| Compound | Space group | Case | observed | Method | Result |
|---|---|---|---|---|---|
| Chevrel-phase Mo3S4 | - | - | density = 5.2 g/cm³ (X-ray density from lattice parameters) | r2SCAN+rVV10 | mass per unit volume 5.20 g/cc; decomposition energy (negative if stable) 65 meV/atom; cohesive energy (E_coh) 5.11 eV atom⁻¹; DOS at the Fermi level 0.55 per eV per atom |
| triclinic ReTeSe | P-1 | - | - | r2SCAN | mass per unit volume 8.80 g/cc; cohesive energy (E_coh) 4.42 eV atom⁻¹ |
| orthorhombic HfAu3 | Pmmn | - | - | r2SCAN | mass per unit volume 17.84 g/cc; decomposition energy (negative if stable) -12 meV/atom; cohesive energy (E_coh) 4.66 eV atom⁻¹; DOS at the Fermi level 0.41 per eV per atom |
| V5Mn4Os | P4/mmm | no spin | - | r2SCAN | mass per unit volume 9.17 g/cc; cohesive energy (E_coh) 4.63 eV atom⁻¹; DOS at the Fermi level 0.412 per eV per atom |
| cubic molybdenum monocarbide | - | NM calculation | MoC (fcc, Fm-3m): density = 9.15 g/cm³ | r2SCAN | mass per unit volume 8.65 g/cc; cohesive energy (E_coh) 6.46 eV atom⁻¹; DOS at the Fermi level 0.583 per eV per atom |
| monoclinic PbNb15N20 | Cm | - | - | r2SCAN | mass per unit volume 7.42 g/cc; decomposition energy (negative if stable) 151 meV/atom; cohesive energy (E_coh) 6.45 eV atom⁻¹; DOS at the Fermi level 0.19 per eV per atom |
| B2 NiZn | - | NM calculation | - | r2SCAN | mass per unit volume 8.91 g/cc; cohesive energy (E_coh) 3.28 eV atom⁻¹; DOS at the Fermi level 0.645 per eV per atom |
| tetragonal LaZrSb | P4/nmm | - | - | r2SCAN | mass per unit volume 6.85 g/cc; cohesive energy (E_coh) 5.02 eV atom⁻¹; DOS at the Fermi level 0.535 per eV per atom |